Computed values

1. 4H-BaRuO3 (space group P63/mmc), In substituting for Ru, 1 in 8: PBEsol cell length a 5.707 Å, lattice constant c 9.564 Å, ⟨d$_{NN}$⟩ (dopant site, 6-fold coordination) 2.137 Å, relative change in volume per atom 2.486 %
2. orthorhombic TaTi$_3$Si$_4$ (space group Pmmm): rSCAN density of states within about 0.4 eV of the Fermi energy 0.548 states/eV per atom
3. tetragonal SiS2 (space group I-42d), (110) surface, 9.7 Å film: r²SCAN E$_{surf}$ 0.67 J m⁻²
4. CsCl-type CoTi (1 1 0), 10.5 Å thick film: PBE spin polarization near the Fermi level 26.48 %, largest atomic spin magnetic moment 0.813 Bohr magnetons
5. wurtzite AlN (10$\bar{1}$0), 5.4 Å thick film: rVV10 EA 3.39 eV [experiment: AlN (wurtzite, P63mc): electron affinity = 1.9 eV (298 K)]
6. hexagonal Lu$_8$Te (space group P$\bar{6}$2m): WC density of states within about 0.4 eV of the Fermi energy 1.060 states/eV per atom
7. BiSb$_3$Se$_6$, 2D slab: LDA ionization energy 5.72 eV
8. orthorhombic PtPdSi$_2$ (0 1 0) (space group Pmn2$_1$), 11.1 Å thick film: LDA E$_{surf}$ 1.89 J m⁻²